Simulation summary

At the PET-OMat-S (machine-learned potential) level, ordered MgSe0.5S2.5 (space group C2/c) shows a VRH shear modulus G of 21.92 GPa, a VRH-averaged elastic modulus E of 55.33 GPa, a highest Γ-point phonon frequency of the simulation cell of 510.9 cm⁻¹, a Hill-averaged Poisson ratio of 0.262, an isotropic aggregate VP of 4.920 km s⁻¹ and a vt (polycrystal) of 2.793 km s⁻¹.